| crystal | space group | method | quasiparticle weight at the valence band maximum | Z_CBM |
|---|---|---|---|---|
| AgCuCdSiTe4 | #82 | GW (G₀W₀@r2SCAN) | 0.73 | 0.77 |
| Ag2CuAsSe4 | #82 | GW (G₀W₀@HSE06) | 0.72 | 0.74 |
| chalcopyrite CuBSe2 | I-42d | GW (G₀W₀@r2SCAN) | 0.75 | 0.79 |
| BaAg2GeSe4 | #23 | GW (G₀W₀@r2SCAN) | 0.77 | 0.79 |